DFT results

1. clean (0001) facet of Ru, reaction [C4H9N]H* + HfCl4 → [C4H9N]HfCl3* + HCl at a full inhibitor layer of butylamine (bound by BuNH2 → C4H10N* + ½ H2; 2.5 per nm²), in-plane cell area 1.57 nm²: rev-vdW-DF2//r²SCAN+rVV10 (remark: not checked against measurements; the separated products may be too high) reaction energy (from the separated reactants to the separated products) 1.35 eV
2. the reaction Si2H6* → SiH3SiH2* + H* on Mo(110) precovered with 8.9 Cl per nm², 1.12 nm² cell: r²SCAN+rVV10//rev-vdW-DF2 (remark: not checked against measurements; an adsorbed state may be short-lived; the layer rearranges into a higher form than its reference, and a lower one may exist) reaction energy (each species adsorbed separately) -0.04 eV
3. CH$_3$CH(CH$_3$)NCHCHNC(CH$_3$)CH$_3$* → CH$_3$CH(CH$_3$)NCHCHNC(CH$_2$)CH$_3$* + H* on Al/Co-terminated CoAl(110): RPBE//rev-vdW-DF2 (remark: not checked against measurements) reaction energy (each species adsorbed separately) -0.46 eV
4. CH$_3$NHCHCH* → CH$_3$NCHCH* + H* on Co/Si-terminated CoSi(100): r²SCAN+rVV10//rev-vdW-DF2 (remark: not checked against measurements; the slab's lower magnetic state isn't used) reaction energy (each species adsorbed separately) -0.02 eV
5. methyl-terminated amorphous SiO$_2$ with residual OH (2.8 Si-CH$_3$ and 1.4 OH per nm²), a model of SiOCH, reaction C-H* + RuO4 → C-(RuO4·H)* at a full inhibitor layer of (dimethylamino)trimethylsilane (bound by SiMe3(NMe2) + H* → SiC3H9* + C2H7N; 0.7 per nm²), in-plane cell area 1.45 nm²: ωB97M-V//r²SCAN+rVV10 (remark: not checked against measurements; one patch of a glass that a learned potential made; the slab may have a lower form) reaction energy (from the separated reactants to the adsorbed products) -2.13 eV
6. SiI$_3$CH$_2$CHCH$_2$(ads) → SiI$_2$CH$_2$CHCH$_2$(ads) + I(ads) on Si-terminated CoSi$_2$(111): rev-vdW-DF2 (remark: not checked against measurements) reaction energy (each species adsorbed separately) -1.53 eV
7. Ir(CH$_2$CHCCH$_2$)(ads) → Ir(ads) + CH$_2$CHCCH$_2$(ads) on Ir(211): rev-vdW-DF2 (remark: this method puts whole depositions too far uphill) reaction energy (each species adsorbed separately) 0.05 eV
8. the reaction Si3H8* → SiH3SiH2* + SiH3* on Mo/Si-terminated tetragonal MoSi2(110): rev-vdW-DF2 (remark: not checked against measurements; an adsorbate has partly split) reaction energy (each species adsorbed separately) -0.06 eV